{"compound": "2H-WSe2", "space_group": "P63/mmc", "system": "Mo on W's site next to P on Se's site, 2H polytype, at the measured lattice, charge 0, Cs symmetry, local vibrational mode: the highest of 3, mainly a stretch of Mo-P", "method": "RPBE", "harmonic vibrational wavenumber [1/cm]": 356}
{"compound": "3C-silicon carbide", "space_group": "No. 216", "system": "Zn_Si center, net spin 1 μB at charge -1 and 0 μB at charge -2", "method": "HISS", "offset ΔQ of the potential energy curve minima for charge states -1 and -2 [amu^½ Å]": 1.25, "maximum ionic displacement between the -1 and -2 charge states [Å]": 0.12}
{"compound": "niobium trialuminide", "space_group": "No. 139", "system": "nitrogen trapped by the aluminum vacancy, the lowest of the inequivalent Al sites, N next to 3 Al and 2 Nb", "method": "r2SCAN", "remark": "not checked against measurements", "vacancy trapping energy of interstitial nitrogen neglecting zero-point energy (positive when trapping is favorable) [eV]": 1.37, "binding energy Eb between the vacancy and the N interstitial (zero-point vibrations included, positive if binding is favourable) [eV]": 1.36}
{"compound": "melt-quenched amorphous InGaZnO4 (quench rate 3 K/ps)", "system": "Zn atom (bonded to 4 O at 1.96 to 2.12 Å), defect-free, quenched sample 6", "method": "r2SCAN", "remark": "such values missed their lab check; a learned potential made the glass", "⁶⁷Zn quadrupolar coupling constant C_Q [MHz]": -19.8, "EFG asymmetry parameter η": 0.25}
{"compound": "baddeleyite-type hafnium oxide", "system": "Lu_Hf–Ta_Hf center, charge +1, spin 1/2, about C1 symmetry, nucleus: O with 3 Hf at 2.03 to 2.16 Å, 2.74 Å from the atom with the most spin", "method": "HSE06", "l = 1 component of the spin population in the atom's PAW sphere [electrons]": 0.055}
{"compound": "α-cristobalite SiO2(101) with 4.9 single silanols per nm²", "system": "band of the rock of CH3 bonded to Si (the higher in wavenumber of 2 such; 2 modes per cell) at the reacting site after the step O-H* + SiMe3(NEt2) → O-SiMe2(NEt2)* + CH4, 1.6 nm² cell", "method": "rev-vdW-DF2", "remark": "such values missed their lab check in r2SCAN+rVV10; the product may have lower forms", "harmonic band position averaged over modes with intensities as weights [1/cm]": 822}
{"compound": "diamond cubic Si", "space_group": "Fd-3m", "system": "Bi on Si's site next to interstitial Si, net spin 1 μB at charge 0 and 0 μB at charge -1", "method": "HSE06 + one-dimensional multiphonon theory", "remark": "it has rearranged away from the named sites; other routes probably dominate; such values missed their lab check badly, and real capture can be far faster", "direct non-radiative multiphonon capture cross-section for electrons at 300 K, defect initially in charge state 0 [cm²]": 1.3e-17, "direct non-radiative multiphonon capture cross-section for electrons at 150 K, defect initially in charge state 0 [cm²]": 1.7e-18, "direct non-radiative multiphonon capture cross-section for electrons at 450 K, defect initially in charge state 0 [cm²]": 4.9e-17, "electron trapping coefficient at 300 K via direct multiphonon emission, trap charge state 0 prior to capture [cm³/s]": 2.6e-10, "local Arrhenius activation energy of the electron-capture cross-section σn at about 300 K, trap charge 0 before capture [eV]": 0.08}
{"compound": "amorphous In-Ga-Zn oxide (In:Ga:Zn = 2:1:3)", "system": "O atom (neighbours Zn at 1.92 Å (which has 4 O), Zn at 2.02 Å (4 O), In at 2.16 Å (5 O), Zn at 2.16 Å (4 O); 2.25 Å from the defect) at an O vacancy (charge 0; the missing O was bonded to 3 In and 1 Zn; nearest metals In at 1.9 Å, Zn at 2.3 Å, In at 2.4 Å, In at 2.5 Å and Zn at 2.8 Å)", "method": "r²SCAN ΔSCF", "remark": "not checked against measurements; a learned potential made the glass; it may ionize in a larger cell", "oxygen 1s core-level binding energy minus its mean value in the film without defects [eV]": -0.38}
{"compound": "rutile TiO2 with 1 In for Ti and 1 V for Ti in 16 formula units", "system": "lowest arrangement found, stress-free, space group Cm, the ideal rutile cell's axes a ≤ b", "method": "LDA", "remark": "the same calculation in PBEsol on the r2SCAN+rVV10 structure missed its lab check", "aa component of the electronic dielectric tensor": 7.19, "ε∞ along b": 7.19, "electronic (ion-clamped) permittivity along c": 8.40}
{"compound": "amorphous Ga-Zn-O with Ga:Zn = 2:1", "system": "O atom (bonded to 1 Ga and 2 Zn at 1.81 to 1.89 Å), defect-free, quenched sample 6", "method": "HSE06 on r²SCAN geometries", "remark": "such values missed their lab check; a learned potential made the glass", "¹⁷O quadrupolar coupling constant C_Q [MHz]": 3.98}
{"compound": "h-BN", "space_group": "P63/mmc", "system": "vacancy of B, net spin 1 μB at charge -2 and 0 μB at charge -3, in a metastable form at charge -3", "method": "HISS + one-dimensional multiphonon theory with HSE06 coupling", "remark": "an unsure charge correction; the repulsion is overstated; such values missed their lab check badly, and real capture can be far faster", "direct non-radiative multiphonon capture cross-section for electrons at 300 K, defect initially in charge state -2 [cm²]": 1.4e-23}
{"compound": "a bilayer of GaSe-type GaInS2 (S-Ga-In-S from the bottom) on HfSe2 sliding from AbC AccA to AbC BaaB stacking", "system": "sites lettered from the bottom, anions in capitals, strained to a common lattice", "method": "optB86b-vdW", "remark": "not checked against measurements", "unit-cell parameter [Å]": 3.726, "change in the electrostatic potential discontinuity, top-side minus bottom-side vacuum [mV]": -76.9, "magnitude of ΔP_2D/2 on switching (out-of-plane dipole per unit area) [pC/m]": 0.341}
{"compound": "PZT 50/50", "space_group": "No. 160", "system": "Pd_Ti center", "method": "r²SCAN with HSE06 band edges", "remark": "less sure for a partly filled d or f shell; a charge may not be stable; the host's gap is unsure", "(0/-) acceptor level above the valence band [eV]": 2.02, "(0/-) acceptor level below the conduction band [eV]": 1.86, "(-/2-) double acceptor level above the valence band [eV]": 2.12, "(-/2-) double acceptor level below the conduction band [eV]": 1.76}
{"compound": "Ga diffusion along the Σ7 (21-30)[0001] symmetric tilt grain boundary in hcp Ru", "method": "PBEsol", "remark": "the same calculation in r2SCAN missed its lab check", "segregation energy from the energetically most favorable site in bulk ruthenium (negative if exothermic) [eV]": -0.96}
{"compound": "amorphous Ga-Zn oxide (Ga:Zn = 1:2)", "system": "Zn atom (bonded to 4 O; 3.67 Å from the defect) at an O vacancy with one H 3.9 Å away (charge -1; as H on metal; the missing O was bonded to 4 Zn; the metals nearest to the vacant site are Zn at 1.6 Å, Zn at 1.8 Å, Zn at 1.9 Å, Zn at 2.1 Å and Zn at 2.9 Å)", "method": "r2SCAN", "remark": "not checked against measurements; a learned potential made the glass; it may ionize in a larger cell; metals trap two of the electrons, and in HSE06 such forms are almost never as stable as charge +1; without the cell's charged background, about 0.2 eV higher per unit of positive charge; with the core hole its sign may differ", "Zn 1s BE shift (initial state only) vs. mean Zn BE of the defect-free film [eV]": -0.11, "ΔEB(Zn 1s, initial state) with respect to the same site in the defect-free cell [eV]": -0.28}
{"compound": "gaseous AlPhCl2", "system": "name: dichloro(phenyl)aluminium", "method": "binary-encounter-Bethe (BEB) theory on G0W0 levels//ωB97X-D3(BJ)", "remark": "not checked against measurements", "total electron-impact ionization cross section at 10 eV [Å²]": 0.132, "total electron-impact ionization cross section at 12 eV [Å²]": 0.888, "total electron-impact ionization cross section at 15 eV [Å²]": 3.65, "total electron-impact ionization cross section at 20 eV [Å²]": 9.07, "total electron-impact ionization cross section at 30 eV [Å²]": 16.5, "total electron-impact ionization cross section at 50 eV [Å²]": 22.3}
{"compound": "Ni(CO)4 adsorbed on the CO-precovered Si-terminated NiSi2(111) surface (5.2 CO/nm²)", "system": "1.15 nm² cell", "method": "optB88-vdW//rev-vdW-DF2", "remark": "the same calculation in rev-vdW-DF2 missed its lab check on clean surfaces", "binding energy to the surface (negative if bound) [eV]": -0.69, "change in adsorbate binding energy from the clean surface (positive = weakened, negative = strengthened) [eV]": -0.19}
{"compound": "P42/nmc-phase HfO2 whose cation sites are 3.12% Al and whose anion sites are 1.56% H", "system": "stress-free, one quasi-random Hf31AlO63H cell", "method": "HSE06", "remark": "the same calculation in r2SCAN+rVV10 missed its lab check; the tetragonal cell is distorted, and is tetragonal only on average", "εr^S (static, mean)": 26.8, "minimum principal value of the static relative permittivity tensor at fixed strain": 17.4, "middle principal static relative permittivity at fixed strain": 29.6, "greatest principal value of the static relative permittivity tensor at zero strain change": 33.4}
{"compound": "RuOF4(g) + CH3CH(CH3)OH(g) → RuO(CH3CH(CH3)O)F3(g) + HF(g)", "method": "transition-state theory with Eckart tunneling on PBE0-D3(BJ)//ωB97X-D3(BJ)", "remark": "the same calculation in ωB97M-V missed its lab check on rates; overstated, as the saddle lies below the reactants", "log₁₀ of the rate coefficient in cm³ molecule⁻¹ s⁻¹ at 100 °C in the high-pressure limit": -13.6, "log₁₀ of the rate coefficient in cm³ molecule⁻¹ s⁻¹ at 200 °C in the high-pressure limit": -14.0, "log₁₀ of the rate coefficient in cm³ molecule⁻¹ s⁻¹ at 300 °C in the high-pressure limit": -14.2, "log₁₀ of the rate coefficient in cm³ molecule⁻¹ s⁻¹ at 400 °C in the high-pressure limit": -14.3}
{"compound": "interstitial hydrogen in amorphous indium hafnium oxide (In:Hf = 5:1)", "system": "mean over O sites bonded to 4 In", "method": "r2SCAN", "remark": "a learned potential made the glass; not checked against measurements", "ΔE relative to the O-site average, q = +1 [eV]": 0.09}
{"compound": "product complex of the gas-phase protolysis NiCp2 + CH3CH2OH → Ni(CH3CH2O)Cp + CpH", "system": "triplet", "method": "PBE0-D3(BJ)//ωB97X-D3(BJ)", "remark": "not checked against measurements", "relative enthalpy ΔH at 298 K (isolated reactants taken as zero) [kJ/mol]": 56.8}
{"compound": "vapor-phase ligand metathesis of WOCl4 with Ga(CH3)3 giving WO(CH3)Cl3 and Ga(CH3)2Cl", "method": "PBE0-D3(BJ)//ωB97X-D3(BJ)", "remark": "not checked against measurements", "H(products) − H(reactants) at 298 K [kJ/mol]": -47.9}
{"compound": "corundum (alumina)", "system": "Mg_Al–N_O center, charge -1, spin 1/2, about C1 symmetry, nucleus: O with 3 Al at 1.82 to 1.92 Å and 1 Mg at 1.97 Å, 2.88 Å from the atom with the most spin", "method": "HSE06", "l = 1 component of the spin population in the atom's PAW sphere [electrons]": 0.015}
{"compound": "reaction Al(CH3)3* → Al(CH3)2* + CH3* on Al-terminated RuAl(100) precovered with 2.5 Me-amd per nm²", "system": "1.61 nm² cell, Me-amd: N,N'-dimethylacetamidinate", "method": "harmonic transition-state theory on rev-vdW-DF2", "remark": "this method missed its lab check on clean surfaces' barriers; the layer rearranges into a higher form than its reference, and a lower one may exist; any barrier to entering the layer is left out", "log10(reaction probability per collision from the gas) at 300 °C, site blocking by the layer ignored": -6.7}
{"compound": "beta-silicon nitride", "system": "Fe_Si center, in its lowest form at each charge", "method": "HSE06", "remark": "not checked against measurements", "defect relaxation volume in charge state -1 at EF = E_VBM [Å3]": 7.8, "relaxation volume in charge state -1 with the Fermi level at the conduction band minimum [Å3]": 5.6}
{"compound": "interstitial hydrogen in amorphous indium zinc oxide (In:Zn = 1:3)", "method": "HISS", "remark": "a learned potential made the glass; not checked against measurements", "standard deviation over sites of the lowest single-hop barrier for proton transfer to another O, charge +1 [eV]": 0.22}
{"compound": "Cl-covered CoSi2(111), Si-Co-Si trilayer terminated (8.2 Cl per nm², starting from the bare surface)", "system": "reaction HCl(g) → Cl(surface) + 1/2 H2(g), 1.10 nm² cell", "method": "r²SCAN+rVV10", "remark": "not checked against measurements", "mean differential reaction energy over the range from zero to this coverage [eV]": -1.41}
{"compound": "TaAs", "space_group": "I41md", "system": "free-standing 0.59 nm thick (001) film, 4 atomic layers, unlike faces with the top one Ta-terminated, with 8.4 O atoms/nm² adsorbed in an ordered layer on the top face, 300 K, current along the more conductive in-plane <100> axis", "method": "PBEsol + non-self-consistent spin-orbit coupling on rescaled r²SCAN geometries", "remark": "not checked against measurements", "ballistic conductance per unit width G/W [G₀/nm]": 4.28, "specific ballistic conductance Gb/A [×10¹⁵ S/m²]": 0.570, "ballistic G/A as a fraction of the bulk value": 17.3, "σ/σ_bulk (same constant τ)": 24.2}
{"compound": "AlH(CH3)2 adsorbed on the mixed aluminum/scandium-terminated (111) face of Al3Sc already covered with 8.6 chlorine atoms per square nanometer", "system": "1.16 nm² cell", "method": "RPBE//rev-vdW-DF2", "remark": "the same calculation in rev-vdW-DF2 missed its lab check on clean surfaces", "binding energy to the surface (negative if bound) [eV]": -0.22}
{"compound": "dinickel silicide", "space_group": "No. 62", "system": "Ru_i diffusion, axes b < a < c", "method": "r2SCAN", "QTAIM charge of Ru in the ground-state configuration [e]": -0.47, "magnetic moment of the ruthenium atom in the minimum-energy configuration [μ_B]": 0, "defect relaxation volume in the ground state [Å3]": 21.4, "nearest ruthenium-silicon separation in the lowest-energy state [Å]": 2.37, "nearest ruthenium-nickel separation in the lowest-energy state [Å]": 2.64}
{"compound": "amorphous In-Ga oxide (In:Ga = 3:1)", "system": "In atom (bonded to 6 O; 2.82 Å from the defect) at an O vacancy with one H 2.3 Å away (charge -1; as H on metal; the missing O was bonded to 4 In; the metals nearest to the vacant site are Ga at 1.6 Å, In at 2.2 Å, In at 2.3 Å, In at 2.6 Å and In at 3.7 Å)", "method": "r2SCAN", "remark": "not checked against measurements; a learned potential made the glass; it may ionize in a larger cell; metals trap two of the electrons, and in HSE06 such forms are almost never as stable as charge +1; without the cell's charged background, about 0.2 eV higher per unit of positive charge; with the core hole its sign may differ", "In 1s BE shift (initial state only) vs. mean In BE of the defect-free film [eV]": -0.67, "ΔEB(In 1s, initial state) with respect to the same site in the defect-free cell [eV]": 0.12}
{"compound": "O-transfer step from adsorbed CFO to the Ir(100) surface, CFO* → CF* + O*", "method": "rev-vdW-DF2", "remark": "not checked against measurements", "reaction energy with each species adsorbed separately [eV]": -0.04}